DFT results

Substitutional Na in diamond (carbon) (charge -1, spin 1, about C2v symmetry, nucleus: C with 4 C at 1.52 to 1.55 Å, 2.24 Å from the atom with the most spin, mean of 2 alike) was studied in PBEsol on HSE06 geometries (remark: not a gapped ground state in this method), where its ¹³C Fermi contact term a equals 15.4 MHz, its dipolar part of the ¹³C hyperfine interaction, (A∥ − A_iso)/2 equals 1.86 MHz and its spin density integrated over the atom's Voronoi cell equals 0.031 electrons.
Interstitial Si in zinc-blende carborundum (3C polytype, charge +2, spin 1, about C3v symmetry, nucleus: C with 5 Si at 1.83 to 2.01 Å, 1.83 Å from the atom with the most spin, mean of 3 alike) was studied in HSE06 hybrid DFT (remark: the ground state is unsure; the cell is far too small for this state), where its ¹³C Fermi contact term a equals 26.6 MHz, its dipolar part of the ¹³C hyperfine interaction, (A∥ − A_iso)/2 equals 0.12 MHz, its spin density integrated over the atom's Voronoi cell equals 0.017 electrons, its integrated s spin density inside the atomic PAW sphere equals 0.007 electrons and its integrated p spin density inside the atomic PAW sphere equals -0.003 electrons.